First-principles data

compound, system, functional, remark, "σ_peak (O K-edge absorption, 1st of 3 peaks) [Mb]", O K-edge XAS intensity at the top of peak 2 of 3 (as a cross section) [Mb], σ_abs at the 3rd of 3 O K-edge peaks [Mb]
amorphous form of InGaZnO4, "O atom (neighbours Ga at 1.83 Å (which has 4 O), Zn at 1.90 Å (4 O), In at 2.17 Å (5 O)), melt-quench model no. 4, without defects, 1 eV smearing, energy calibration from the experimental ZnO peak position", r²SCAN with half a core hole, not checked against measurements; a learned potential made the glass, 1.06, 1.22, 0.41